Li-doped ZnSe (F-43m, 6.25% of Zn sites substituted, 1.4×10²¹ cm⁻³), periodic dopants in the neutral charge state, lattice vectors of the r2SCAN-relaxed undoped host, spin-orbit effects omitted; TASK on r²SCAN geometries (remark: not checked against measurements); Fermi level below the valence band edge (undoped host with as many holes in rigid bands) 0.228 eV; density of states at the Fermi level (undoped host with as many holes in rigid bands) 9.3e+21 per eV per cm³
ordered GeSe0.25S0.75 (P-1, No. 2), W_Ge, atomically ordered alloy, substitution at the 2i Wyckoff site, 3 neighbouring S atoms, average site–S distance 2.44 Å; DD-RSH-CAM (remark: spin-orbit coupling matters here, and is left out; less sure for a partly filled d or f shell; a charge may not be stable); transition level above valence band (0/-1) 1.09 eV; transition level below conduction band (0/-1) 0.48 eV; transition level above valence band (-1/-2) 1.31 eV; transition level below conduction band (-1/-2) 0.26 eV
yttrium-substituted HfO2 in the ferroelectric o-phase (Pca21) with a cation doping level of 12.5%, a compensating vacancy concentration of 3.12% of O sites and sequential dopant filling of adjacent (001) cation layers, stress: 0, cell: Hf28Y4O62, polarization reversal path: lowest found without constraints, formula units switched: 32; r²SCAN+rVV10 (remark: a more distorted form of the stress-free polar phase is lower); volume per cation site (at the transition state) 33.69 Å³; calculated band gap (at the transition state) 4.2 eV
amorphous In-Ga-Zn oxide (In:Ga:Zn = 2:1:3), O atom (bonded to 4 Zn; 2.97 Å from the defect) at an O vacancy holding one H (charge +1; as H on metal; the missing O was bonded to 1 In and 2 Zn; nearest metals Zn at 1.8 Å, In at 2.0 Å, Zn at 2.6 Å, Zn at 3.4 Å and Zn at 3.4 Å); r2SCAN (remark: not checked against measurements; a learned potential made the glass; without the cell's charged background, about 0.2 eV higher per unit of positive charge; with the core hole its sign may differ); initial-state O 1s binding-energy shift (relative to its element's mean in the defect-free film) 0.18 eV; initial-state O 1s binding-energy shift (relative to the same atom without the defect) 0.23 eV
Be/Si co-doped zinc-blende GaN (16.7% Be and 16.7% Si, as fractions of cation sites), zero external stress, random alloy modelled by one Ga32Be8Si8N48 SQS; PBEsol (remark: not checked against measurements); energy relative to the wurtzite phase -17.7 meV per formula unit
reactant-side complex (gas-phase protolysis, Ni(CH3O)Cl + CH3OH → Ni(CH3O)2 + HCl), 2S+1 = 3; ωB97X-D3(BJ); Ni-Cl distance (bond that the reaction breaks) 2.14 Å; Ni-Cl Mayer bond order (bond that the reaction breaks) 0.94; H-O distance (bond that the reaction breaks) 0.97 Å; H-O Mayer bond order (bond that the reaction breaks) 0.95; Ni-O distance (bond that the reaction forms) 2.06 Å; Ni-O Mayer bond order (bond that the reaction forms) 0.32
ordered Hf0.5Zr0.5O2 (Pc, No. 7), Ti_Hf-C_O pair, polar orthorhombic phase, Hf and Zr in alternate (001) planes, charge -1, spin 1/2, on the O site with 2 Hf and 1 Zr at a mean 2.11 Å, about C1 symmetry, nucleus: Ti with 1 C at 1.90 Å and 6 O at 2.06 to 2.42 Å, part of the defect, 1.9 Å from the atom with the most spin; HSE06 (remark: transition-metal guests' couplings missed their lab check; this charge is never the stable one; the orbital term is left out, and may be large); axial ⁴⁷Ti hyperfine coupling b (A∥ = a + 2b) 2.20 MHz
an uncharged 180° domain wall in a CuInP2S6-type monolayer of CuGaP2S6, started between two rows of mobile ions, two walls per 4 cells; PBEsol (remark: not checked against measurements; the wall may be at a saddle, and functionals differ widely); wall energy (negative if stripes are preferred) -9.88 meV/Å; wall width (from the steepest gradient between rows) 5.1 Å; peak polar displacement between the walls as a share of the uniform layer's 1.01
fluorinated MgO(111), with 13.1 F per nm², reaction Mg(CH3)* + F* + Al(CH3)3(g) → Mg(CH3)2* + AlF(CH3)2(g) at a top Mg atom (originally bonded to 3 O and 3 F), cell area 1.22 nm²; ωB97M-V//r²SCAN+rVV10 (remark: not checked against measurements); reaction energy of the ligand's uptake 1.09 eV
polar orthorhombic (Pca21) ZrO2 with La on 3.12% of the cation sites, Sc on 3.12% of the cation sites and compensating vacancies on 1.56% of the O sites, stress-free, one quasi-random Zr30LaScO63 cell, uniform polarization reversal through the tetragonal structure; r2SCAN (remark: not checked against measurements); switching barrier 33.8 meV per formula unit; energy of the reversed state relative to the start, with the dopants left in place 21.1 meV per formula unit; spontaneous polarization (half the charge switched along c) 46.2 μC/cm²
bare monoclinic ZrO2(001), etch step CHF3(g) → CF2 (near the surface, with no covalent bond to it) + F (on 2 Zr) + H (on 1 O) (CHF3 breaking its C-F bond), 1.07 nm² cell; r²SCAN+rVV10 (remark: the surface is metastable, as it has a lower form); zero-point correction to the adsorption energy before reaction 0.03 eV; zero-point correction to the reaction energy (from the separated reactants to the product) -0.08 eV
CH2OH adsorbed on Ru(0001) precovered with 1.9 (MeCp) per nm², 1.59 nm² cell; r²SCAN+rVV10//rev-vdW-DF2 (remark: the same calculation in rev-vdW-DF2 missed its lab check on clean surfaces; the clean surface's cell may differ in width); change in adsorption energy from the clean surface (positive if weaker) 0.13 eV
pristine Cu(100), ordered monolayer of the alcohol C8H18O (R-OH → RO* + ½ H2, R = octyl), 3.94 × 10¹⁴ molecules/cm², 1 per cell; rev-vdW-DF2; number of gauche bonds in the tails 0 per cell; mean number of bonds to the surface 4 per molecule; mean bond length from the molecule's O to the surface's Cu 2.17 Å
TaSi2 (P6_222, No. 180), C40 structure, uniaxial tension along [10-10], all other stress components relaxed; r2SCAN; lowest phonon frequency (over a small supercell's wavevectors without the translations, negative if imaginary, at 12.5% tensile strain) 2.10 THz
4H-SiC(0001) with one OH on every top-layer Si atom, ordered monolayer of the aminosilane C10H16F9NSi (O-H* + R-SiMe2(NMe2) → O-SiMe2R* + HNMe2, R = 1H,1H,2H,2H-perfluorohexyl), 2.44 × 10¹⁴ molecules/cm², 1 per cell; rev-vdW-DF2 (remark: this kind of calculation missed its lab check; on the hexagonally stacked one of this polytype's two terraces; such changes were mostly too negative; the uncoated slab has two close forms, which differ in work function); change in work function on coating (the step in the vacuum level, with no band bending) 0.92 eV
Si dangling bond (backed by two O and one Si) with added Br near the interface of SiO2 on Si(001) (model 2), a-SiO2 side of interface 1, d = 0.9 Å; HISS (remark: one site in one model; shallow levels aren't counted; a lower structure may be missing; its depth differs with its charge); stable charge across the gap of Si 0.00 e